DFT-r2SCAN gives V_O defect in amorphous Ga-Zn oxide, Ga/Zn = 1/2 (N = 156 atoms, sample 5) (remark: a learned potential made the glass; not checked against measurements) a mean energy over all O sites, relative to the most stable form found (charge +2, each only locally relaxed) of 1.66 eV and a standard deviation of the energy over all O sites (charge +2, each only locally relaxed) of 0.77 eV. DFT-r2SCAN gives V_O defect in amorphous In-Ga oxide, In/Ga = 1/2 (N = 180 atoms, sample 6) (remark: a learned potential made the glass; not checked against measurements) a mean energy over all O sites, relative to the most stable form found (charge +2, each only locally relaxed) of 1.64 eV and a standard deviation of the energy over all O sites (charge +2, each only locally relaxed) of 0.74 eV.